Calculated properties

Task: estimate the PBEsol result for ordered Mg<sub>0.25</sub>Cd<sub>0.25</sub>Hg<sub>0.5</sub>Se in R3m (R3m-type order, 30% pairs of dissimilar atoms).
Answer: formation energy per atom -0.53 eV atom⁻¹

Task: estimate the optPBE-vdW result for Cu8Ga in I4/mmm (remark: doubtful: it includes the strain energy of another functional's geometry).
Answer: formation energy per atom -0.01 eV atom⁻¹

Task: estimate the PET-OMat-S (machine-learned potential) result for TlIrS2 in P63/mmc.
Answer: formation energy per atom -0.34 eV atom⁻¹

Q: What does r2SCAN give for ZrNb<sub>3</sub>C<sub>2</sub>P<sub>2</sub> in P3m1?
A: The formation energy per atom is -1.02 eV atom⁻¹.

Q: What does r2SCAN give for ordered GaAs<sub>0.4</sub>Sb<sub>0.6</sub> in R3m?
A: The formation energy per atom is -0.28 eV atom⁻¹.

Task: estimate the PBEsol result for CsLiTlBi in R3m.
Answer: formation energy per atom -0.36 eV atom⁻¹

Task: estimate the PET-MAD-S 1.6 (machine-learned potential) result for PdAuAl2 in P4/mmm.
Answer: formation energy per atom -0.57 eV atom⁻¹

Task: estimate the r2SCAN-L result for Mg<sub>2</sub>CuScS<sub>4</sub> in I-42m.
Answer: formation energy per atom -1.43 eV atom⁻¹

Task: estimate the PET-OMat-S (machine-learned potential) result for Hf<sub>2</sub>Mn<sub>3</sub>Ga in R-3m.
Answer: formation energy per atom -0.34 eV atom⁻¹

Q: What does PBEsol give for Co5PdFe2 in R3m?
A: The formation energy per atom is 0.10 eV atom⁻¹.

Q: What does PBEsol give for InCuSe in R-3m?
A: The formation energy per atom is 0.08 eV atom⁻¹.

Q: What does r2SCAN give for Ag<sub>3</sub>Zn<sub>2</sub>F<sub>7</sub> in I4/mmm?
A: The formation energy per atom is -1.85 eV atom⁻¹.

Q: What does PBEsol give for In<sub>3</sub>B<sub>3</sub>As<sub>4</sub>Sb<sub>2</sub> in P3m1?
A: The formation energy per atom is 0.35 eV atom⁻¹.

Q: What does PBEsol give for Ga<sub>3</sub>AlNAs<sub>3</sub> in P3m1?
A: The formation energy per atom is -0.17 eV atom⁻¹.

Task: estimate the PBEsol result for CdCu<sub>3</sub>S<sub>3</sub>Se in Pmm2.
Answer: formation energy per atom -0.26 eV atom⁻¹

Task: estimate the HSE06 result for MgZrPd2 in P63/mmc.
Answer: formation energy per atom -0.77 eV atom⁻¹

Q: What does WC give for NaLi2WF6 in R-3 (remark: doubtful: a missing or small moment may come from starting with too little spin, or none)?
A: The formation energy per atom is -2.56 eV atom⁻¹.

Task: estimate the PBEsol result for VRe in P2<sub>1</sub>/m.
Answer: formation energy per atom -0.27 eV atom⁻¹

Q: What does PET-OMat-S (machine-learned potential) give for V6Ga2C in I4/mmm?
A: The formation energy per atom is -0.29 eV atom⁻¹.

Q: What does HSE06 give for YZn2Sn2 in P4/nmm?
A: The formation energy per atom is -0.22 eV atom⁻¹.

Q: What does BEEF-vdW give for Ru<sub>2</sub>CoAl<sub>3</sub> in Cmmm (remark: doubtful: it includes the strain energy of another functional's geometry)?
A: The formation energy per atom is -0.65 eV atom⁻¹.

Q: What does r2SCAN give for KGa6 in Pm-3m?
A: The formation energy per atom is 0.01 eV atom⁻¹.

Task: estimate the MACE-MPA-0 (machine-learned potential) result for HfCr<sub>4</sub>Al<sub>3</sub> in P4/mmm.
Answer: formation energy per atom 0.04 eV atom⁻¹

Task: estimate the PET-OMat-S (machine-learned potential) result for Fe<sub>2</sub>AlGe in I4/mmm.
Answer: formation energy per atom -0.22 eV atom⁻¹